AlEt3 adsorbed on fluorinated wurtzite ZnO(10-10), with 11.9 F per nm², molecular adsorption, coverage 0.75 nm⁻²
functional: r2SCAN+rVV10
remark: the surface is metastable, as it has a lower form; a bond of the surface opens
total Bader charge summed over the adsorbate atoms, net of nuclear charge: 0.42 e
vacuum-level change caused by the adsorbate: -0.98 eV

polar o-HfO2 with 3.12% of the cations replaced by Sr and 1.56% of the O sites left vacant as compensation, film orientation (111), -1% biaxial strain, Hf31SrO63 simulation cell, one quasi-random structure
functional: DFT-PBEsol
remark: not checked against measurements
a: 5.217 Å
unit-cell parameter b: 5.005 Å
lattice parameter c: 5.048 Å

the gas-phase reaction SnCl3(StBu) → SnCl3 + StBu
functional: a collision-limit estimate on CCSD(T)//PBE0-D3(BJ)
remark: not checked against measurements
upper bound on log10(k∞/s⁻¹) at 200 °C: -11.6
upper bound on log10(k∞/s⁻¹) at 300 °C: -6.1
upper bound on log10(k∞/s⁻¹) at 400 °C: -2.3

CoIn3 (P4_2/mnm), crystal structure from r2SCAN
functional: LAK
resistivity–mean free path product for transport along a, constant-λ approximation: 45.2 ×10⁻¹⁶ Ω m²
ρ₀λ product along c (constant mean free path approximation): 37.6 ×10⁻¹⁶ Ω m²
ρλ product (constant mean free path, from the direction-averaged conductivity): 42.4 ×10⁻¹⁶ Ω m²